Calculated properties

When the (110) surface plane of CdGeN2 in I-42d (6.9 Å thin film) is calculated with hybrid DFT (HSE06), the surface energy is 1.6 J/m2.
We ran r²SCAN+SOC on the (010) surface plane of IrPTe in Pca21 (18.2 Å thin film) (remark: doubtful: it includes the strain energy of another functional's geometry) and found that its surface energy is 0.8 J/m2.
We ran hybrid DFT (HSE06) on the (101) surface plane of PdZnIn4 in P4/mmm (3.7 Å thin film) (remark: doubtful: it includes the strain energy of another functional's geometry) and found that its surface energy is 0.6 J/m2.
We ran hybrid DFT (HSE06) on the (010) surface plane of In2TeMoO8 in Cmmm (10.4 Å thin film) (remark: doubtful: it includes the strain energy of another functional's geometry) and found that its surface energy is 0.4 J/m2.